According to DFT-PBE, vesignieite BaCu₃H₂O₁₀V₂ (C2/m) (+1% biaxial strain in the (010) plane) has a theoretical band gap of 0.00 eV.

At the HSE06@PBE level, a sheet of WMoSe4 shows an electron affinity of 3.28 eV.

At the DFT-PBE level, C₂SiTa (P6₃mc) (P3m1 order with 50% unlike pairs) shows a density of 7.779 g/cm³ and a mean distance to the nearest neighbour of 1.969 Å.

At the DFT-PBEsol level, AlCu (Pmmn) shows a density of states within about 0.2 eV of the Fermi level of 0.254 states/eV per atom, a Drude plasma energy (mean over directions) of 6.664 eV and a resistivity times mean free path, ρλ (mean over directions) of 11.25 10⁻¹⁶ Ω m².

At the DFT-PBEsol level, Al₂BaHfO₆ (P4/mmm) shows a volume of 10.4 Å³ per atom.

At the DFT-PBEsol level, BiLa (Fm-3m) (on the lattice of LaSb) shows a mean distance to the nearest neighbour of 3.224 Å and a mean distance from the Bi site to its 6 nearest neighbours of 3.224 Å.

At the DFT-PBE level, Al₄OsRu (C2/m) (+1.2% shear strain between [010] and [100]) (remark: doubtful: the gap is so narrow that the bands may be crossed or inverted) shows a theoretical smallest direct gap of 0.463 eV.

According to MACE-MPA-0 (machine-learned potential), AuCoLi₂Mg₄ (R-3m) (-1.2% uniaxial strain along [0001]) has an energy relative to the unstrained cell of 0.725 meV/atom and a uniaxial stress, positive in tension of -1.158 GPa.

At the DFT-PBE level, HfO₆Pb₂Sn (P4/mmm) shows a volume of 14.2 Å³ per atom.

At the DFT-PBE level, CoCuSn₂ (P-3m1) (-2.4% biaxial strain in the (11-20) plane, other dimensions held) shows a density of states within about 0.2 eV of the Fermi level of 0.581 states/eV per atom, a mean Fermi velocity of 5.871 10⁵ m/s, an energy relative to the unstrained cell of 14.73 meV/atom and a mean in-plane stress, positive in tension of -5.823 GPa.

According to MACE-MPA-0 (machine-learned potential), CNa₄O₆Si (C2) (remark: without LO-TO splitting) has a highest zone-center phonon frequency of 1353 cm⁻¹.

At the PET-MAD-S 1.6+D3(BJ) (machine-learned potential) level, AlAsGaSb (R3m) (remark: without LO-TO splitting) shows a highest zone-center phonon frequency of 334 cm⁻¹.